With r2SCAN+rVV10, we obtain for ClF3 on 1 ML CH3-capped Si(111) (one CH3 atop each top Si) (coverage 0.87 per nm², reacted: split into FCl (unbound), CH3F (with CH3 from the surface, unbound) and F (on Si), 2 Cl-F bonds opened) a Bader net charge of the original adsorbate of -1.59 e and a vacuum-level change caused by the adsorbate of 0.60 eV.

Calculations on H2O2 on an otherwise clean Al(111) surface (coverage 0.91 per nm², reacted: split into OH2 (on Al) and O (on Al), 1 O-O and 1 O-H bonds opened and 1 O-H bond formed) with r2SCAN+rVV10 (remark: some Bader basins are ill defined) yield a Bader net charge of the original adsorbate of -1.89 e.